Calculated properties

InGaZnO4 quenched into the amorphous state at 3 K ps⁻¹, Ga atom (with a share of the trapped electrons; neighbours O at 1.94, 1.94 and 1.96 Å; nearest metal Zn at 2.44 Å; 1.39 Å from the defect) at an O vacancy (charge 0; the missing O was bonded to 1 Ga and 2 Zn; nearest metals Ga at 1.4 Å, Zn at 1.8 Å, Zn at 1.9 Å, Ga at 2.9 Å and Ga at 3.0 Å) | LAK ΔSCF on r²SCAN geometries (remark: not checked against measurements; a learned potential made the glass) | ΔEB(Ga 2p) with respect to the pristine-film Ga average -0.61 eV